DFT-PBEsol run on tetragonal Sc8Zr2ZnHg (I4/mmm) (remark: without LO-TO splitting) finished: highest optical phonon frequency at Γ = 224 1/cm
MACE-MPA-0 (machine-learned potential) run on Hf4RhZn (P4/mmm), +3% biaxial strain in the (001) plane finished: volume per atom = 19.6 Å3/atom
PET-OMat-S (machine-learned potential) run on VW2S4 (C2/m) finished: volume per atom = 16.2 Å3/atom
DFT-r2SCAN run on Y4GaSi3 (Cm) finished: lowest zone-center optical phonon frequency (negative if imaginary) = 111.8 1/cm